Computed values

[r²SCAN+rVV10] Mn2FePtPd2 (No. 99), +3% [110] uniaxial strain (remark: not the ground state): reflectance at 589 nm = 51.80 %, refractive index at 589 nm = 2.369, extinction coefficient at 589 nm = 2.882, refractive index at 193 nm = 1.074, extinction coefficient at 193 nm = 1.837
[r²SCAN] Mo2N (No. 141), +2.4% [110] uniaxial strain: reflectance at 589 nm = 57.44 %, refractive index at 589 nm = 4.280, refractive index at 193 nm = 1.561
[HSE06] K2Au2SnTe4 (No. 21): reflectance at 589 nm = 25.21 %, refractive index at 589 nm = 2.946, extinction coefficient at 589 nm = 0.429, refractive index at 193 nm = 1.740, extinction coefficient at 193 nm = 1.859
[r²SCAN] Ta2Zn (No. 69), +2% axial strain along [010] at fixed cross-section: reflectance at 589 nm = 50.99 %, refractive index at 589 nm = 3.002, extinction coefficient at 589 nm = 2.913, refractive index at 193 nm = 1.535, extinction coefficient at 193 nm = 2.331
[PBEsol] HgO (No. 186): reflectance at 589 nm = 25.49 %, refractive index at 589 nm = 2.561, extinction coefficient at 589 nm = 1.034 [measured: HgO (phase not stated): refractive index = 2.37 (at 589 nm, lower of two listed values)]
[HSE06+BSE] Ca3In2O6 (I4/mmm), at 12 GPa: reflectance at 589 nm = 11.90 %, refractive index at 589 nm = 2.054
[G0W0+BSE] Ge2SiN4 (I-42d), -1% uniaxial strain along [001]: reflectance at 589 nm = 14.42 %, refractive index at 589 nm = 2.224
[PBEsol] BaSrCo4P8 (No. 123): reflectance at 589 nm = 44.26 %, refractive index at 589 nm = 3.038, extinction coefficient at 589 nm = 2.344, refractive index at 193 nm = 2.104, extinction coefficient at 193 nm = 1.737